1. Mg3Cd2HgTe6 (P3m1), neutral Cd-on-Mg antisite defect (site 3 of 3), 48-atom cell, from the pure elements: PET-MAD-S 1.6+D3(BJ) (machine-learned potential) energy of formation 1.02 eV
2. jimboite (Mn3B2O6), O-site N (site 2 of 2), 1 in 24: r²SCAN+rVV10 (remark: not the ground state) calculated occupied-unoccupied gap 0.767 eV
3. VTeSe4 (P-1), free-standing 2D crystal, 1 layer: r²SCAN+D3(BJ) E_vac − E_CBM 5.01 eV
4. Cd2Zn4SSe5 (Cm), Hg substituting for Zn (site 4 of 4), 1 in 12: DFT-LDA substitution energy E_sub 1.10 eV
5. bixbyite In2O3 (Ia-3), Pt substituting for In (site 1 of 2), 1 in 16: r²SCAN+rVV10 substitution energy E_sub 4.16 eV
6. Ca2LaIr (Pnma), (010) face, 4.8 Å film: r2SCAN meta-GGA average distance from each atom to its closest neighbor 2.836 Å, film thickness t from the outermost nuclear positions 3.400 Å, minimum interatomic distance 2.723 Å
7. B2 MnPd (Pm-3m), Na substituting for Pd, 1 in 16: DFT (PBEsol) density of states within about 0.4 eV of the Fermi energy 0.651 states/eV per atom, M_tot per cell 0.000 μB
8. ordered In0.5Ga0.25Al0.25As (Pm), As-site Te (next to 1 Ga and 3 In), 1 in 16: MACE-MPA-0+D3(BJ) (machine-learned potential) substitution energy E_sub 0.21 eV
9. α2-Ti3Al, Ti-site Fe, 1 in 18: vdW-DF-cx (remark: doubtful: the moment doesn't fit the electron count, so bands are partly filled on this k-mesh) calculated occupied-unoccupied gap 0.000 eV
10. Mn3Al5 (P4/mmm): DFT (PBEsol) density of states within about 0.4 eV of the Fermi energy 0.738 states/eV per atom, near-EF spin polarization -67.66 %, largest on-site spin moment 1.438 μB
11. NbC2 (P63/mmc): DFT-LDA (remark: doubtful: it includes the strain energy of another functional's geometry) formation energy 0.70 eV/atom
12. Ga2Se2S3 (Cm): HSE06 hybrid DFT formation energy -0.45 eV/atom
13. β-Mn2V2O7: r²SCAN+rVV10 (remark: doubtful: it includes the strain energy of another functional's geometry) formation energy -2.46 eV/atom
14. BaPd2Cd (Pmmn): HSE06 hybrid DFT density of states within about 0.4 eV of the Fermi energy 0.328 states/eV per atom
15. La2ZnVO6 (R-3), neutral V-on-La antisite, 30-atom cell: HSE06 hybrid DFT calculated occupied-unoccupied gap 2.356 eV, M_tot per cell 5 μB, largest on-site spin moment 1.724 μB
16. ZrNiCuSi2 (I-4m2), Zr-site Nb, 1 in 5: r2SCAN meta-GGA substitution energy E_sub 1.42 eV